Calculated properties

Y₂CdTi₂S₇ (C2/m) was studied in PBEsol, where its bulk modulus equals 92 GPa. SrCaAu₂As₂ (P-3m1) was studied in r²SCAN+rVV10, where its bulk modulus equals 69 GPa. Mg₂RhAs (P6₃/mmc) was studied in r²SCAN, where its bulk modulus equals 95 GPa. ScIr₂ (P6₃/mmc) was studied in r²SCAN, where its bulk modulus equals 239 GPa. Within r²SCAN+rVV10, ErY₃Cu₄Ge₄ (P6₃mc) is found to have a bulk modulus of 91 GPa. Within r²SCAN, TiTa₂W₂B₄C₃ (P-6m2) is found to have a bulk modulus of 329 GPa. Within r²SCAN, Na₂SrSn (Pmmn) is found to have a bulk modulus of 22 GPa. FrBiPo2 (R-3m) was studied in r²SCAN+rVV10, where its bulk modulus equals 26 GPa. Cs₉(CN)₂I₇ (C2/m) was studied in r²SCAN, where its bulk modulus equals 12 GPa. Co₄Ni₅ (I4/mmm) was studied in r²SCAN, where its bulk modulus equals 223 GPa. Li6AlCl9 (P-31m) was studied in r²SCAN+rVV10, where its bulk modulus equals 31 GPa. Within r²SCAN, TiPdAu₃ (Cm) is found to have a bulk modulus of 174 GPa. La2CuMnO6 (P-1) was studied in r²SCAN+U, where its bulk modulus equals 153 GPa. Within r²SCAN, Nb5O7 (P4/mmm) is found to have a bulk modulus of 229 GPa. Within r²SCAN+U, Ba₂NiSeO₆ (R-3m) is found to have a bulk modulus of 116 GPa. GaAlO₃ (Pna2₁) was studied in r²SCAN, where its bulk modulus equals 210 GPa. SrCo₃(P₂O₇)₂ (P2₁/c) was studied in r²SCAN+U, where its bulk modulus equals 98 GPa. NaSrNbVO₆ (P2₁) was studied in r²SCAN, where its bulk modulus equals 146 GPa. Within r²SCAN, Ti₂Ta₂N₃ (R-3m) is found to have a bulk modulus of 294 GPa. VNiGe (Pnma) was studied in PBEsol, where its bulk modulus equals 197 GPa. Within r²SCAN, MgWO₃ (P-1) is found to have a bulk modulus of 185 GPa. Within r²SCAN+rVV10, Sc₂Zr₃S₅ (P-6m2) is found to have a bulk modulus of 133 GPa. Within r²SCAN+U, SrLa₂Cu₃O₇ (Pbam) is found to have a bulk modulus of 126 GPa. Within r²SCAN, Ca₂Bi₂(PO₄)₃Cl (P1) is found to have a bulk modulus of 63 GPa.